Within harmonic transition-state theory on rev-vdW-DF2, the reaction Ru(CH3)Cp(CO)2* → Ru(CH3)Cp(CO)* + CO* on Ru(0001) (remark: this method missed its lab check on barriers; the saddle has no imaginary mode on a rigid slab; it probably has a faster way to split) is found to have a log10 of the rate constant of the forward reaction in s⁻¹ at 200 °C of 10.9, a log10 of the rate constant of the forward reaction in s⁻¹ at 300 °C of 11.2, a log10 of the rate constant of the forward reaction in s⁻¹ at 400 °C of 11.5, a log10 of the backward rate constant in site⁻¹ s⁻¹ at 300 °C and unit coverages of 5.5 and a log10 of the reactive uptake coefficient per gas-surface collision at T = 300 °C of 0.0.
TiF<sub>4</sub> adsorbed on the clean C54 TiSi<sub>2</sub>(001) surface (coverage 0.64 per nm², intact) was studied in r2SCAN+rVV10 (remark: the thin slab distorts; the surface is metastable, as it has a lower form), where its minimum Ti-Si distance between adsorbate Ti and surface Si equals 2.64 angstrom, its minimum F-Ti distance between adsorbate F and surface Ti equals 1.96 angstrom and its largest change in d(Ti–F) from the free to the adsorbed molecule equals 0.270 angstrom.
Within r2SCAN+rVV10, the reaction PH2C(CH3)3(g) → PHC(CH3)3* + H* (dissociative adsorption) at the two atoms of one dimer (bare Si and bare Si) on adsorbate-free Si(001)-(2×1) (2.36 nm² cell) is found to have a d(P–Si) at the TS (bond formed) of 2.29 angstrom, a d(H–Si) at the TS (bond formed) of 1.96 angstrom, a transition-state interatomic distance of the P–H bond broken in the reaction of 1.60 angstrom and a ν<sub>i</sub>(TS), lower bound of 835 cm⁻¹.
B<sub>i</sub> in triclinic HfZrO<sub>4</sub> (HZO) (P-1) (an ordered alloy, with the pure elements as reservoirs) was studied in HSE06 (remark: a lower state may be missing; not checked against measurements), where its ΔH<sub>f</sub> (E<sub>F</sub> = E<sub>VBM</sub> + E<sub>g</sub>/2) equals -0.39 eV, its most stable charge state with the Fermi level at midgap equals 3 e, its charge-state +3 formation energy (E<sub>F</sub> at the VB maximum) equals -8.56 eV, its charge-state +1 formation energy (E<sub>F</sub> at the VB maximum) equals -0.68 eV, its charge-state 0 formation energy (E<sub>F</sub> at the VB maximum) equals 4.13 eV and its charge-state -1 formation energy (E<sub>F</sub> at the VB maximum) equals 8.98 eV.
tetragonal LaNi<sub>2</sub>Ge<sub>2</sub> (I4/mmm) (r2SCAN structure) was studied in r2SCAN + Boltzmann transport with a constant mean free path (remark: not checked against measurements), where its orbital magnetoresistance with the field perpendicular to the current (three-axis average, field × mean free path = 100 T nm) equals 0.96 %, its orbital magnetoresistance with the field perpendicular to the current (three-axis average, field × mean free path = 1000 T nm) equals 21 %, its orbital Δρ/ρ (B ∥ I, three-axis average, Bℓ = 100 T nm) equals 0.34 % and its orbital Δρ/ρ (B ∥ I, three-axis average, Bℓ = 1000 T nm) equals 7.3 %.
Within HSE06 on r2SCAN+rVV10 geometries, Y+Nb co-substituted ZrO<sub>2</sub> with the tetragonal P42/nmc structure (cation-site fractions: 3.12% Y, 3.12% Nb) (stress-free, one quasi-random Zr30YNbO64 cell) (remark: not checked against measurements) is found to have a calculated bandgap energy (counting any defect levels) of 4.98 eV.
The nearest metal to an H on metal at interstitial H (charge -1) in In-Zn-O in the amorphous phase (In:Zn at. ratio 1:5) was studied in r2SCAN ΔSCF (remark: not checked against measurements; a learned potential made the glass; without the cell's charged background, about 0.2 eV higher per unit of positive charge; most sites probably have a lower form), where its Zn 2p BE shift vs. the defect-free film's Zn mean (average of 8 Zn sites) equals 0.16 eV, its ΔE<sub>B</sub>(Zn 2p) relative to the Zn average in the defect-free film (minimum of 8 Zn sites) equals -0.36 eV and its highest Zn 2p core-level shift among 8 Zn sites, relative to the mean Zn 2p binding energy of the defect-free film equals 0.67 eV.
Within harmonic transition-state theory on optB88-vdW//rev-vdW-DF2, hfac ligand loss from Rh(hfac)(CO)* to give Rh(CO)* and hfac* on Rh(211) (hfac: hexafluoroacetylacetonate) (remark: the same calculation in rev-vdW-DF2 missed its lab check on barriers) is found to have a log10 of the rate constant of the forward reaction in s⁻¹ at 200 °C of 3.7, a log10 of the rate constant of the forward reaction in s⁻¹ at 300 °C of 5.2, a log10 of the rate constant of the forward reaction in s⁻¹ at 400 °C of 6.2 and a log10 of the backward rate constant in site⁻¹ s⁻¹ at 300 °C and unit coverages of 6.4.
Within LAK on r2SCAN geometries, an O atom (bonded to 1 In, 1 Ga and 1 Zn; 3.76 Å from the defect) at an O vacancy holding one H (charge +1; as H on metal; the missing O was bonded to 1 Ga and 2 Zn; nearest metals Ga at 1.7 Å, Zn at 1.9 Å, Zn at 2.9 Å, Ga at 3.4 Å and Zn at 3.4 Å) in a-InGaZnO (In:Ga:Zn = 1:1:4) (remark: such values missed their lab check; a learned potential made the glass) is found to have a ¹⁷O QCC (C_Q) of 4.73 MHz.
the ligand exchange [Cu(H<sub>2</sub>O)<sub>6</sub>]²⁺ + C<sub>2</sub>H<sub>3</sub>O<sub>3</sub>⁻ ⇄ [Cu(C<sub>2</sub>H<sub>3</sub>O<sub>3</sub>)(H<sub>2</sub>O)<sub>4</sub>]⁺ + 2 H<sub>2</sub>O in aqueous medium (ligand, in any protonation state: glycolate) was studied in PBE0-D3(BJ)/SMD//B3LYP-D4 with 12 explicit outer waters (remark: the same calculation in ωB97M-V/SMD missed its lab check; the method's mean absolute error on like measurements is 2.2 log units), where its log K for binding at 25 °C equals 8.3.
Within DLPNO-CCSD(T)/CBS//B3LYP-D4 plus ωB97M-V/SMD solvation, the HF-promoted aqueous hydrolysis of the Si-Si bond of Si(SiH<sub>3</sub>)(OH)<sub>2</sub>-SiH<sub>3</sub> (Si cluster model) (3 further explicit waters, etchant at 1 mol/L, direct path with no adduct) (remark: this method missed its lab check) is found to have a G(reactant complex) − G(separated reactants) at 25 °C of 30.9 kJ mol⁻¹, a Gibbs free energy of TS1 (Si–O formation, Si–Si cleavage and H transfer) relative to the separated reactants at 25 °C of 112.9 kJ mol⁻¹, a Gibbs free energy of the intermediate (bond cleaved, new group on the central atom) relative to the separated reactants at 25 °C of 109.5 kJ mol⁻¹, a G(TS2, 2 H transfers) − G(separated reactants) at 25 °C of 110.6 kJ mol⁻¹ and a ΔG of the product complex vs. separated reactants (25 °C) of -79.8 kJ mol⁻¹.
Within r2SCAN ΔSCF, an In atom (with a share of the trapped electrons; neighbours O at 2.08, 2.18, 2.21 and 2.27 Å; nearest metal Zn at 3.02 Å; 1.75 Å from the defect) at an O vacancy (charge 0; the missing O was bonded to 3 In; nearest metals In at 1.7 Å, In at 1.8 Å, In at 2.1 Å, Zn at 3.1 Å and In at 3.2 Å) in InGaZnO<sub>4</sub> with an amorphous structure (remark: not checked against measurements; a learned potential made the glass) is found to have a XPS chemical shift ΔE<sub>b</sub> of the In 3d level relative to its mean in the defect-free film of -0.39 eV.
Within r2SCAN, polar orthorhombic (Pca21) Hf0.5Zr0.5O2 with Gd on 6.25% of the cation sites, Ge on 3.12% of the cation sites and compensating vacancies on 1.56% of the O sites (stress-free, one quasi-random Zr15Hf14Gd2GeO63 cell) (remark: not checked against measurements; 4f levels left out) is found to have a calculated bandgap energy (counting any defect levels) of 4.11 eV.
Within r2SCAN, Ta<sub>i</sub> in 4H-silicon carbide (net spin 1 μB at charge +2 and 0 μB at charge +1) (remark: such values missed their lab check) is found to have an energy released on relaxing charge state +2 from the equilibrium geometry of charge state +1 to its own of 0.30 eV, an electron–phonon coupling strength (Huang–Rhys factor) in charge state +2, from the geometry of charge state +1 of 6.8, an effective phonon energy ħΩ in charge state +2, along the +2/+1 configuration coordinate of 35 meV, an energy released on relaxing charge state +1 from the equilibrium geometry of charge state +2 to its own of 0.30 eV, an electron–phonon coupling strength (Huang–Rhys factor) in charge state +1, from the geometry of charge state +2 of 6.7 and an effective phonon energy ħΩ in charge state +1, along the +2/+1 configuration coordinate of 36 meV.
the gas-phase reaction NbCl5 + H2O → NbCl4(OH) + HCl was studied in PBE0-D3(BJ) (remark: not checked against measurements; the barrier from the reactants' complex may be much higher), where its enthalpy of activation at 298 K (one step, relative to separated reactants) equals 11.9 kJ mol⁻¹ and its ΔS‡ (298 K, 1 bar), one step, relative to separated reactants equals -140 J/(mol K).
gaseous InCl(OEt) (name: chloro(ethoxo)indium) was studied in binary-encounter-Bethe (BEB) theory on Hartree-Fock orbitals with an ωB97M-V threshold (remark: not checked against measurements), where its 70 eV total electron ionisation (EI) cross-section equals 13.6 Å², its 100 eV total electron ionisation (EI) cross-section equals 13.4 Å², its 200 eV total electron ionisation (EI) cross-section equals 11.0 Å², its 500 eV total electron ionisation (EI) cross-section equals 6.64 Å² and its 1000 eV total electron ionisation (EI) cross-section equals 4.09 Å².